DFT results

When rhombohedral In1 S1 Se1 Tl1 (space group R3m) is calculated with HSE06+D3, the theoretical minimum direct band gap is 1.52 eV and the theoretical density is 7.33 g/cc. When rhombohedral O6 U1 W1 (space group R3̄) is calculated with r2SCAN+U, the bulk modulus B0 is 34 GPa. When rhombohedral Bi1 F6 N1 O1 (space group R3) is calculated with r2SCAN+rVV10, the theoretical density is 4.80 g/cc, the E_hull (compound itself excluded from the hull) is -16 meV atom⁻¹ and the cohesion energy is 3.29 eV/atom. We ran HSE06 on monoclinic As1 Be1 Ca1 P1 (space group P2₁/m) and found that its theoretical minimum direct band gap is 0.80 eV. We ran r2SCAN+rVV10 on the (010) surface of SnGeS2 (space group Pmn21) and found that its specific surface energy is 0.27 J/m2. When orthorhombic Ca1 La1 N2 Ni1 (space group Pnma) is calculated with r²SCAN, the atomic volume is 16.4 A^3/atom. Measurements on Ga1 N1 (wurtzite, P63mc) find a thermal conductivity of 2 W/(cm K). We ran Boltzmann equation in PET-MAD, on a structure that the potential relaxed and DFT didn't on cubic Ga1 N1 (space group F4̄3m) (temperature: 300) and found that its mean phonon thermal conductivity κph at 300 K from the Peierls-Boltzmann equation with a learned interatomic potential is 219.95 W/mK, its lattice thermal conductivity (LTC) along the highest-LTC direction, MLFF-based BTE, 300 K is 219.95 W/mK, its smallest principal value of the MLIP-based BTE lattice thermal conductivity tensor at 300 K is 219.95 W/mK, its MLIP-based Boltzmann-transport lattice thermal conductivity anisotropy (highest/lowest direction) at 300 K is 1.00, its mean lattice contribution to the thermal conductivity at 300 K with all elements monoisotopic (Boltzmann equation, machine-learnt potential) is 319.37 W/mK and its average phonon linewidth as a percentage of frequency at 300 K from a BTE calculation with a machine learning potential (MLP) is 0.15 %. We ran r2SCAN, without spin-orbit coupling, over all directions on trigonal O3 Sn1 Ti1 (space group P3̄1c) and found that its CBM effective mass is 2.29 m₀. When tetragonal Ca1 Dy3 Ni6 O2 P6 (space group P4mm) (U: 5, valence: 3) is calculated with r2SCAN+U, with Dy³⁺ and U = 5 eV, the r2SCAN+U energy of the highest occupied 4f state is -4.1 eV and the lowest empty 4f level in r2SCAN+U is 1.6 eV. We ran HSE06 on orthorhombic As2 Ge1 Mg1 (space group Pna2₁) and found that its theoretical minimum direct band gap is 1.59 eV, its theoretical density is 4.13 g/cc and its E_hull (compound itself excluded from the hull) is 11 meV atom⁻¹. When AgO (space group P42/m) is calculated with r²SCAN, the net magnetic moment μ is 0.00 μB/atom. We ran HSE06 on orthorhombic Ge2 La1 Mo1 N7 Th1 (space group Cmm2) and found that its atomic volume is 14.5 A^3/atom. We ran r2SCAN+rVV10 on cubic Li2 O1 Sc2 (space group Fd3̄m) and found that its atomic volume is 20.9 A^3/atom. We ran AMSET without the carriers' screening of phonons (r2SCAN's bands fitted to HSE06's, with spin-orbit coupling) on ScInS2 (space group R-3m) (temperature: 600, bands: hse06, carriers: holes, doping: 19) and found that its μp at 600 K from AMSET is 21 cm²/(V s), its second-best-axis μp at 600 K computed with AMSET is 10 cm²/(V s), its polar optical phonon (POP) fraction of intrinsic hole scattering at 600 K is 96 %, its intrinsic hole–polar-phonon scattering rate at 600 K is 258.8 per ps, its μh (p = 10¹⁹ cm⁻³, 600 K, AMSET) is 20 cm²/(V s) and its AMSET electrical conductivity at 600 K for a hole concentration of 10¹⁹ cm⁻³ is 33 S/cm. We ran r2SCAN+rVV10 on orthorhombic F1 In2 O2 (space group Ibca) and found that its minimum principal-axis plasma energy ħω_p,min is 2.43 eV, its principal plasma energy ratio ħω_p,mid/ħω_p,max is 0.91, its flat-surface solar absorptance is 43 %, its visible light transmittance of a film 10 nm thick is 94 %, its −ε1/ε2 at 633 nm is 1.98 and its R(633 nm) is 64 %. We ran G0W0 from r2SCAN on Y2PSe (space group P4/mmm) and found that its G0W0 electron lifetime at 2 eV is 6.3 fs, its mean free path for inelastic scattering of 2 eV electrons at the G0W0 level is 4.4 nm, its mean free path for inelastic scattering of 5 eV electrons at the G0W0 level is 1.1 nm, its hot-hole lifetime at 2 eV (G0W0) is 19.0 fs and its G0W0 hole inelastic mean free path at 2 eV is 8.7 nm.